DFT results

Ti substituting for Ga (site 1 of 3) in Ga7AlAs8 (Fmm2) (1 in 21) was studied in r²SCAN, where its a-axis length equals 8.021 Å, its lattice constant b equals 16.04 Å, its c equals 11.38 Å, its average distance from the dopant site to its 4 nearest neighbors equals 2.510 Å and its relative change in volume per atom equals 0.535 %.
Within r²SCAN, substitutional Cu on the Ga site in calcium rhodium gallium silicide CaRh2GaSi (P4/nmm, #129) (1/6 substitution) is found to have an a-axis length of 4.125 Å, a c of 9.996 Å, an average distance from the dopant site to its 4 nearest neighbors of 2.530 Å and a relative change in volume per atom of -0.568 %.
Within r²SCAN, substitutional C on the N site (site 5 of 7) in hafnium zirconium titanium nitride Hf3Zr3TiN7 (I4mm, #107) (dopant: C, 7.14%) is found to have an a-axis length of 3.204 Å, a c of 31.68 Å, an average distance from the dopant site to its 6 nearest neighbors of 2.269 Å and a relative change in volume per atom of 0.551 %.
Pt substituting for Pd in Sr2PdSn3 (Fmmm) (1 in 4) was studied in r²SCAN, where its a-axis length equals 9.391 Å, its lattice constant b equals 9.438 Å, its c equals 16.26 Å, its average distance from the dopant site to its 3 nearest neighbors equals 2.605 Å and its relative change in volume per atom equals -0.061 %.
Within r²SCAN, substitutional N on the P site in IrPTe (Pbca, #61) (1/8 substitution) is found to have an a-axis length of 6.025 Å, a lattice constant b of 6.074 Å, a c of 12.20 Å, an average distance from the dopant site to its 4 nearest neighbors of 2.347 Å and a relative change in volume per atom of -1.790 %.
SrAuBi2 (P4/nmm) was studied in r²SCAN, where its a-axis length equals 4.777 Å, its c equals 10.25 Å, its volumetric mass density equals 9.970 g/cm³, its average nearest-neighbor distance ⟨dNN⟩ equals 3.158 Å and its shortest interatomic contact equals 2.925 Å.
intermetallic Mg2Pd2In3 (C2/m, #12) was studied in r²SCAN, where its a-axis length equals 9.722 Å, its lattice constant b equals 4.354 Å, its c equals 7.112 Å, its volumetric mass density equals 7.082 g/cm³, its average nearest-neighbor distance ⟨dNN⟩ equals 2.732 Å and its interaxial angle β in the conventional cell equals 109.3 °.
Within r²SCAN, substitutional Ni on the Cu site in intermetallic Co2CuAl3 (P4/mmm, #123) (1/4 substitution) is found to have an a-axis length of 2.816 Å, a c of 8.850 Å, an average distance from the dopant site to its 14 nearest neighbors of 2.672 Å and a relative change in volume per atom of -0.750 %.